the reaction (Cp)* → cyclo[CCHCHCHCH]* + H* on Ni/Si-terminated NiSi(111) precovered with 13.0 Si per nm², 1.16 nm² cell by rev-vdW-DF2 -> d(C–H) at the transition state for the bond being cleaved 1.81 Å, magnitude of the imaginary frequency at the transition state in the rigid-slab approximation 497 1/cm, Q_ads^TS (Bader, net) -1.38 e, zero-point energy correction to the forward activation energy -0.22 eV
3C-SiC (F-43m), copper replacing silicon (CuSi), defect conc. 1E20/cm³, zero charge, 3 unpaired e⁻ by HSE06 (partly with r²SCAN force constants) + T-matrix and Boltzmann transport (remark: the same calculation in r2SCAN missed its lab check; leaves out scattering by the defect's spin or reorientation; from a small supercell, whose images affect the defect strongly) -> average rate of phonon scattering by defects at 2 THz from bond-stiffness changes alone 0.099 ns⁻¹, average rate of phonon scattering by defects at 3 THz from bond-stiffness changes alone 0.54 ns⁻¹, average rate of phonon scattering by defects at 4 THz from bond-stiffness changes alone 1.9 ns⁻¹, average rate of phonon scattering by defects at 6 THz from bond-stiffness changes alone 21 ns⁻¹, average rate of phonon scattering by defects at 8 THz from bond-stiffness changes alone 140 ns⁻¹, average rate of phonon scattering by defects at 12 THz from bond-stiffness changes alone 96 ns⁻¹
clean Ru(0001) surface, reaction SiMe2(nBu)(NMe2) → SiMe2(nBu)* + NMe2* (SiMe2(nBu)(NMe2) = butyl(dimethylamino)dimethylsilane), 1.01 nm² supercell by r²SCAN+rVV10 (remark: crowded by its periodic images) -> dTS(Si–N) of the bond cleaved in the reaction 1.96 Å, lower bound on the imaginary frequency of the transition state 92 1/cm
α-quartz SiO2, arsenic–carbon complex (AsSi–CSi), charge +1, C1 symmetry, atom: the defect's C, with 3 O as neighbours by r2SCAN meta-GGA -> highest local vibrational mode (LVM) frequency with only this atom allowed to move 1303 1/cm, ν̃_E (intermediate-stiffness axis, all other atoms fixed) 1270 1/cm, ν̃_E (softest axis, all other atoms fixed) 604 1/cm